Simulation summary

- an O vacancy near the interface of orthorhombic HfO2(100) on amorphous SiO2, 3.0 Å into the orthorhombic HfO2 from interface 1, total charge 0, reaction: among the atoms of the O vacancy + H2, a step that breaks Hf-H and forms Hf-H and Hf-H: r2SCAN+rVV10 (remark: one path at one site in one model; the start was held apart, and is no minimum; not checked against measurements) reaction energy, ΔE -0.60 eV
- Si dangling bond (backed by one Ge, one O and one Si) near the interface of HfO₂/SiO₂ on Si₀.₅Ge₀.₅(001) strained to Si, 0.4 Å into the Si0.5Ge0.5 from interface 4, the lower (001) face of Si0.5Ge0.5 against SiO2, total charge 0, reaction: Si• + H2O → Si-OH + H: r2SCAN+rVV10 (remark: one path at one site in one model; the released atom ends up bonded, not free; not checked against measurements) reaction energy, ΔE -0.20 eV
- O vacancy near the interface of SiO₂ on strain-relaxed Si₀.₂₅Ge₀.₇₅(001), 1.4 Å into the amorphous SiO2 from interface 1, total charge 0, reaction: Si-Si + H2 → Si-H + H-Si: RPBE (remark: one path at one site in one model; the reactants have a lower arrangement; the products have a lower arrangement; not checked against measurements) reaction energy, ΔE 0.80 eV